LiAuGa₂ (Fm-3m); r2SCAN meta-GGA; magnetic moment per atom 0.00 Bohr magnetons per atom
MgNi₃O₇ (P6₃); r2SCAN meta-GGA; magnetic moment per atom 0.00 Bohr magnetons per atom
Sm₆ReO₁₂ (P2₁/c); r2SCAN meta-GGA (remark: 4f moments left out; the magnetic order is undecided); magnetic moment per atom 0.05 Bohr magnetons per atom
Ba4BiGaSb2O12 (P4/m); r²SCAN+rVV10; magnetic moment per atom 0.00 Bohr magnetons per atom